Computed values

NbSeSI2, 2D form
functional: PBE0@PBE
ionisation energy: 5.85 eV